When CuCdPF (P$\bar{6}$m2) is calculated with PW91, the mean density of states in a window of roughly ±0.2 eV centred on E$_F$ is 0.240 states/eV per atom and the average v$_F$ is 6.826 10⁵ m/s. We ran PBE0@PBE on 2H-SiC (P6$_3$mc) (+2.4% (10$\bar{1}$0) biaxial strain) and found that its calculated minimum direct band gap is 5.623 eV. When unstrained SiC (cubic, F-43m) is measured, the smallest direct gap is 6.0 eV (300 K). When ZnSnO3 (C2/m) (+0.8% biaxial strain in the (100) plane) is calculated with DFT (PBE), the lattice constant a is 12.95 Å, the cell length b is 3.303 Å, the lattice constant c is 6.224 Å, the density is 5.986 g/cm³, the ⟨d$_{NN}$⟩ is 1.991 Å and the shortest Zn–X distance (X in the first shell) is 1.942 Å. We ran DFT-LDA on TiZr$_2$HfN$_4$ (P2/m) and found that its calculated VBM–CBM gap is 0.00 eV. When a freestanding sheet of WTe$_2$ (+1% in-plane biaxial strain) is calculated with HSEsol, the E$_{vac}$ − E$_{CBM}$ is 3.57 eV. When a freestanding sheet of ordered Sn$_{0.5}$Ge$_{0.5}$Se is calculated with DFT (PBE), the lattice constant a is 4.108 Å, the cell length b is 4.429 Å, the ⟨d$_{NN}$⟩ is 2.625 Å, the distance between the outermost atomic planes is 2.692 Å, the shortest Ge–X distance (X in the first shell) is 2.548 Å and the largest Ge–ligand distance in the first coordination shell is 2.687 Å. When NbTaK$_2$O$_6$ (P4/mmm) (applied [001]–[100] shear of +5.4%) is calculated with DFT-LDA, the E$_{strained}$ − E$_{unstrained}$ is 11.06 meV per atom and the σ$_{shear}$ is 5.353 GPa. We ran DFT (PBE) on ordered Hf$_{0.5}$Zr$_{0.5}$O$_2$ (P2/c) (remark: doubtful: it includes the strain energy of another functional's geometry) and found that its formation energy from the elements is -3.50 eV atom⁻¹. We ran DFT (PBEsol) on Au3Pd3Sn2 (Pm) (remark: doubtful: it includes the strain energy of another functional's geometry) and found that its formation energy from the elements is -0.30 eV atom⁻¹. When GeYInSe$_4$ (I$\bar{4}$m2) is calculated with MACE-MPA-0 (machine-learned potential), the frequency of the lowest Γ-point optical mode (negative values denote imaginary frequencies) is -87.09 1/cm. We ran DFT (PBEsol) on ordered Ge$_{0.25}$Si$_{0.75}$C (R3m) (10 GPa) and found that its lattice constant a is 2.881 Å, its lattice constant c is 34.51 Å, its density is 4.114 g/cm³, its ⟨d$_{NN}$⟩ is 1.804 Å, its shortest C–X distance (X in the first shell) is 1.728 Å and its largest C–ligand distance in the first coordination shell is 1.963 Å. We ran PET-OMat-S (machine-learned potential) on PtCo$_2$Mn (Pmm2) and found that its Hill shear modulus is 65.64 GPa, its Young's modulus E in the Hill approximation is 170.1 GPa, its VRH Poisson's ratio is 0.295, its speed of sound (longitudinal, polycrystalline) is 4.347 km/s, its transverse wave speed c$_T$ in a polycrystalline solid is 2.343 km/s and its elastic-constant Debye temperature T$_D$ is 333.1 K. When Ba2ScVN4 (P4mm) (-3.6% biaxial strain in the (100) plane, other dimensions held) is calculated with DFT (PBE), the ⟨d$_{NN}$⟩ is 2.129 Å, the shortest Ba–X distance (X in the first shell) is 2.757 Å and the largest Ba–ligand distance in the first coordination shell is 3.362 Å. We ran DFT (PBE) on GaBNP (P3m1) and found that its cell volume per atom is 12.0 Å³/atom. We ran DFT (PBEsol) on a freestanding sheet of CaI$_2$ and found that its E$_{vac}$ − E$_{CBM}$ is 2.93 eV. When ordered Si$_{1.5}$Ge$_{0.5}$C (Cm) is calculated with PBE+D3, the mean density of states in a window of roughly ±0.4 eV centred on E$_F$ is 0.147 states/eV per atom.